First-principles data

formula & case & functional & remark & result \\
\hline
corundum (Al2O3) & F-F pair (F(O)–F(O)), charge -1, spin 1/2, about C1 symmetry, nucleus: O with 4 Al at 1.80 to 2.06 Å, 2.97 Å from the atom with the most spin & r2SCAN on HSE06 geometries & this charge is never the stable one; the sign means little, as η is near 1 & ¹⁷O nuclear quadrupole coupling e²Qq/h 2.22 MHz \\
m-HfO2 & Mg-W pair (Mg(Hf)–W(Hf)), charge -1, spin 1/2, about C1 symmetry, nucleus: O with 3 Hf at 2.15 to 2.26 Å and 1 W at 2.17 Å, 2.17 Å from the atom with the most spin & r2SCAN on HSE06 geometries & - & ¹⁷O nuclear quadrupole coupling e²Qq/h -1.97 MHz; Voronoi spin population of the atom 0.039 electrons \\